Simulation summary

According to PBEsol, GeSi3O8 in Cmmm (+2.4% biaxial strain in (001), no Poisson relaxation) has a mean distance to the nearest neighbour of 1.790 Å, a shortest distance from O to its first shell of neighbours of 1.773 Å and a longest distance from O to its first shell of neighbours of 1.956 Å. According to r²SCAN, TiSiC2 in P3m1 (in the TaSiC2 lattice) has a mean distance to the nearest neighbour of 1.860 Å and a mean distance from the Ti site to its first shell of neighbours of 2.256 Å. According to PBEsol, InGaPAs in Cm (+1.5% uniaxial strain along [010], other dimensions held) has a mean distance to the nearest neighbour of 2.446 Å, a shortest distance from P to its first shell of neighbours of 2.363 Å and a longest distance from P to its first shell of neighbours of 2.563 Å. According to PBEsol, Tl2SbBi in P4/mmm (+2% uniaxial strain along [001], other dimensions held) has a mean distance to the nearest neighbour of 3.349 Å, a shortest distance from Tl to its first shell of neighbours of 3.349 Å and a longest distance from Tl to its first shell of neighbours of 3.547 Å. At the PBEsol level, W6AlSiC4 in P-6m2 (in the Ti6AlSiC4 lattice) shows a mean distance to the nearest neighbour of 2.219 Å and a mean distance from the W site to its first shell of neighbours of 2.144 Å. According to PBEsol, the Pd-Au compound PdAu in R-3m (+2.4% biaxial strain in (0001), no Poisson relaxation) has a mean distance to the nearest neighbour of 2.830 Å, a shortest distance from Pd to its first shell of neighbours of 2.830 Å and a longest distance from Pd to its first shell of neighbours of 2.885 Å. At the PBEsol level, a freestanding sheet of TiBr3 (titanium bromide) (biaxially strained in plane by -1.5%) shows a mean distance to the nearest neighbour of 2.546 Å, a height between the outermost atoms of 3.026 Å, a shortest distance from Br to its first shell of neighbours of 2.546 Å and a longest distance from Br to its first shell of neighbours of 2.546 Å. At the PBEsol level, InN (indium nitride) in F-43m (+3% strain along [110], no Poisson relaxation) shows a mean distance to the nearest neighbour of 2.176 Å, a shortest distance from In to its first shell of neighbours of 2.176 Å and a longest distance from In to its first shell of neighbours of 2.189 Å. According to PBEsol, MgZn3S4 (magnesium zinc sulfide) in P3m1 (in the CdZn3S4 lattice) has a mean distance to the nearest neighbour of 2.355 Å and a mean distance from the Mg site to its 4 nearest neighbours of 2.428 Å. According to PBEsol, Ga5P3As2 in R3m (on the lattice of In5P3As2) has a mean distance to the nearest neighbour of 2.552 Å and a mean distance from the Ga site to its 4 nearest neighbours of 2.582 Å. At the PBEsol level, cubic SrTiO3 (+2.4% strain along [110], no Poisson relaxation) shows a mean distance to the nearest neighbour of 2.119 Å, a shortest distance from Sr to its first shell of neighbours of 2.755 Å and a longest distance from Sr to its first shell of neighbours of 2.821 Å. At the PBE level, LaPd2Sb2 (lanthanum palladium antimonide) in P4/nmm (applied [110]–[001] shear of +1.12%) (remark: doubtful: the cells may differ in a second way, such as a distortion that only some of them made, so their differences needn't come from the stated change) shows a mean distance to the nearest neighbour of 2.802 Å, a shortest distance from Pd to its first shell of neighbours of 2.616 Å and a longest distance from Pd to its first shell of neighbours of 2.715 Å. According to PBE, YAlO3 (yttrium aluminum oxide) in Pm-3m (in the LaAlO3 lattice) has a mean distance to the nearest neighbour of 2.063 Å and a mean distance from the Y site to its 12 nearest neighbours of 2.695 Å. According to PBEsol, the Pd-Cd compound PdCd3 in Pm-3m (in the ZrCd3 lattice) has a mean distance to the nearest neighbour of 3.071 Å and a mean distance from the Pd site to its 12 nearest neighbours of 3.071 Å. At the PBEsol level, Pb2ZrNbO6 (lead zirconium niobium oxide) in P4/mmm (applied [110]–[001] shear of +1.2%) (remark: doubtful: the cells may differ in a second way, such as a distortion that only some of them made, so their differences needn't come from the stated change) shows a mean distance to the nearest neighbour of 2.145 Å, a shortest distance from Pb to its first shell of neighbours of 2.613 Å and a longest distance from Pb to its first shell of neighbours of 3.173 Å. At the PBE level, a freestanding sheet of Bi2Te3 (bismuth telluride) shows a mean distance to the nearest neighbour of 3.119 Å, a height between the outermost atoms of 7.567 Å, a lattice constant a of 4.420 Å and a mean distance from the Te site to its first shell of neighbours of 3.180 Å. According to PBEsol, a sheet of WMoTe4 has a mean distance to the nearest neighbour of 2.706 Å, a height between the outermost atoms of 3.613 Å, a lattice constant a of 3.494 Å, a lattice constant b of 6.052 Å and a mean distance from the Te site to its 3 nearest neighbours of 2.708 Å. At the PBE level, Sc2ZrHfO7 (scandium zirconium hafnium oxide) in Cmc21 (in the Sc2ZrGeO7 lattice) shows a mean distance to the nearest neighbour of 2.006 Å and a mean distance from the Hf site to its 5 nearest neighbours of 2.013 Å. According to r²SCAN, CuInSe2 (copper indium selenide) in I-42d (in the CuInS2 lattice) has a mean distance to the nearest neighbour of 2.347 Å and a mean distance from the Se site to its 4 nearest neighbours of 2.402 Å. At the PBEsol level, a freestanding sheet of AlVSe4 (aluminum vanadium selenide) (biaxially strained in plane by +0.75%) shows a mean distance to the nearest neighbour of 2.480 Å, a height between the outermost atoms of 3.036 Å, a shortest distance from V to its first shell of neighbours of 2.475 Å and a longest distance from V to its first shell of neighbours of 2.475 Å. According to PBEsol, Cd4ZnO5 in R-3m (+1.6% biaxial strain in the (0001) plane, other dimensions held) has a mean distance to the nearest neighbour of 2.320 Å, a shortest distance from Zn to its first shell of neighbours of 2.222 Å and a longest distance from Zn to its first shell of neighbours of 2.222 Å. According to PBE, TaMoN in P4/nmm (+1.6% uniaxial strain along [100], other dimensions held) has a mean distance to the nearest neighbour of 2.199 Å, a shortest distance from N to its first shell of neighbours of 2.185 Å and a longest distance from N to its first shell of neighbours of 2.274 Å. At the PBEsol level, 15R-ZnS in R3m (+3.38% shear strain between [1-100] and [0001]) shows a mean distance to the nearest neighbour of 2.316 Å, a shortest distance from S to its first shell of neighbours of 2.314 Å and a longest distance from S to its first shell of neighbours of 2.329 Å. At the PBEsol level, ScTaO4 in P21 (on the lattice of YTaO4) shows a mean distance to the nearest neighbour of 2.026 Å and a mean distance from the Sc site to its 7 nearest neighbours of 2.229 Å. According to PBE, NbWO4 (niobium tungsten oxide) in P21/c (applied [010]–[001] shear of +1.5%) has a mean distance to the nearest neighbour of 2.035 Å, a shortest distance from Nb to its first shell of neighbours of 2.067 Å and a longest distance from Nb to its first shell of neighbours of 2.122 Å. According to PBE, VO2 in P21/c (on the lattice of HfO2) has a mean distance to the nearest neighbour of 1.812 Å and a mean distance from the V site to its 7 nearest neighbours of 2.221 Å. At the PBE+D3(BJ) level, Sn2S3Se in P3m1 (+2% biaxial strain in (0001), no Poisson relaxation) shows a mean distance to the nearest neighbour of 2.632 Å, a shortest distance from S to its first shell of neighbours of 2.612 Å and a longest distance from S to its first shell of neighbours of 2.620 Å. According to PBE, Ga2NAs in P-4m2 (+1.5% shear strain between [001] and [110]) has a mean distance to the nearest neighbour of 2.163 Å, a shortest distance from Ga to its first shell of neighbours of 2.087 Å and a longest distance from Ga to its first shell of neighbours of 2.093 Å. At the PBEsol level, a freestanding sheet of VPBr (biaxially strained in plane by -1%) shows a mean distance to the nearest neighbour of 2.407 Å, a height between the outermost atoms of 3.142 Å, a shortest distance from P to its first shell of neighbours of 2.330 Å and a longest distance from P to its first shell of neighbours of 2.330 Å. At the PBEsol level, Ni4N (nickel nitride) in P-43m (in the Mn4N lattice) shows a mean distance to the nearest neighbour of 1.726 Å and a mean distance from the Ni site to its first shell of neighbours of 1.726 Å. At the PBE level, MnNiZn2Te4 (manganese nickel zinc telluride) in Pmm2 (+2% biaxial strain in (001), no Poisson relaxation) (remark: doubtful) shows a mean distance to the nearest neighbour of 2.634 Å, a shortest distance from Zn to its first shell of neighbours of 2.697 Å and a longest distance from Zn to its first shell of neighbours of 2.716 Å. At the PBEsol level, a sheet of Sn4S5Se3 (+4.8% biaxial strain in its plane) shows a mean distance to the nearest neighbour of 2.647 Å, a height between the outermost atoms of 3.224 Å, a shortest distance from Sn to its first shell of neighbours of 2.607 Å and a longest distance from Sn to its first shell of neighbours of 2.751 Å.